Calculated properties

Formula; Symmetry; Case; Functional; Result; experimental value
Al2PAs; R3m; -; MACE-MPA-0 (machine-learned potential); frequency of the lowest Γ-point optical mode (negative values denote imaginary frequencies) 95.79 cm-1; -
YSc₂InN₄; P2/m; -; PET-OMat-S (machine-learned potential); frequency of the lowest Γ-point optical mode (negative values denote imaginary frequencies) 111.0 cm-1; -
Cd2HgSTe2; P3m1; -; DFT-PBEsol; frequency of the lowest Γ-point optical mode (negative values denote imaginary frequencies) 21.66 cm-1; -
Sc₅InN₆; C2/m; -; MACE-MPA-0+D3(BJ) (machine-learned potential); frequency of the lowest Γ-point optical mode (negative values denote imaginary frequencies) 130.1 cm-1; -
W₃S₅Se; Cm; -; r²SCAN+D3(BJ)-ATM; frequency of the lowest Γ-point optical mode (negative values denote imaginary frequencies) 131.8 cm-1; -
GaAl₆BAs₈; P4̄2m; -; PET-OMAD-S (machine-learned potential); frequency of the lowest Γ-point optical mode (negative values denote imaginary frequencies) 70.69 cm-1; -
alpha-Al₂O₃; -; -; DFT-PBEsol; "frequency of the lowest Γ-point optical mode (negative values denote imaginary frequencies) 300.3 cm-1; average electronic part of the relative permittivity 3.266"; electronic permittivity 3.1 (single crystal, 300 K)
InSc₂N₃; P3̄m1; -; DFT (LDA); frequency of the lowest Γ-point optical mode (negative values denote imaginary frequencies) 122.5 cm-1; -
Si₃Sn; Cm; in the Ga₃Sn lattice; DFT-PBEsol; frequency of the lowest Γ-point optical mode (negative values denote imaginary frequencies) 91.65 cm-1; -
SiGe; R3̄m; -; GFN1-xTB (tight binding); frequency of the lowest Γ-point optical mode (negative values denote imaginary frequencies) 64.73 cm-1; -
NbNF; Cmmm; -; PET-MAD-S 1.6 (machine-learned potential); frequency of the lowest Γ-point optical mode (negative values denote imaginary frequencies) -266.7 cm-1; -
Ba₆SnSiO₁₀; I4̄2m; -; MACE-MPA-0 (machine-learned potential); frequency of the lowest Γ-point optical mode (negative values denote imaginary frequencies) -68.39 cm-1; -
2H-SiC; -; (101̄0) biaxial strain, ε = +2.4%; PET-MAD-S 1.6 (machine-learned potential); frequency of the lowest Γ-point optical mode (negative values denote imaginary frequencies) 261.5 cm-1; -
hcp Hf; P6₃/mmc; -; DFT-PBEsol; frequency of the lowest Γ-point optical mode (negative values denote imaginary frequencies) 79.34 cm-1; -
AlB2P2As; I-4m2; -; DFT-PBE; frequency of the lowest Γ-point optical mode (negative values denote imaginary frequencies) 152.0 cm-1; -
GaBNP; P3m1; at 10 GPa; MACE-MPA-0 (machine-learned potential); frequency of the lowest Γ-point optical mode (negative values denote imaginary frequencies) 123.8 cm-1; -
CoSn₂; I4/mcm; (001) biaxial strain, ε = +1.5%; DFT-PBEsol; frequency of the lowest Γ-point optical mode (negative values denote imaginary frequencies) 102.3 cm-1; -
GaAs; -; (110) biaxial strain, ε = +1%; DFT-PBEsol; frequency of the lowest Γ-point optical mode (negative values denote imaginary frequencies) 255.9 cm-1; -
BiSbSe₂Te; -; atomically thin sheet, ε_biax = +2.25% in plane; DFT (LDA); frequency of the lowest Γ-point optical mode (negative values denote imaginary frequencies) 47.81 cm-1; -
Ba2OS; R-3m; +1% biaxial strain in the (0001) plane; DFT-PBEsol; "frequency of the lowest Γ-point optical mode (negative values denote imaginary frequencies) 64.44 cm-1; average electronic part of the relative permittivity 4.887; n_∞ (orientational average) 2.211; signed birefringence (n_ε − n_ω) 0.004"; -
2H-WSe₂; -; -; DFT (LDA); frequency of the lowest Γ-point optical mode (negative values denote imaginary frequencies) 25.42 cm-1; -
Zn3In2Te6; P3m1; -; SevenNet-l3i5+D3(BJ) (machine-learned potential); frequency of the lowest Γ-point optical mode (negative values denote imaginary frequencies) 12.59 cm-1; -
CdMn₃Se₄; P3m1; -; MACE-MPA-0 (machine-learned potential); frequency of the lowest Γ-point optical mode (negative values denote imaginary frequencies) 30.45 cm-1; -
hexagonal GaP; -; (112̄0) biaxial strain, ε = +3%; GFN1-xTB (tight binding); frequency of the lowest Γ-point optical mode (negative values denote imaginary frequencies) 74.46 cm-1; -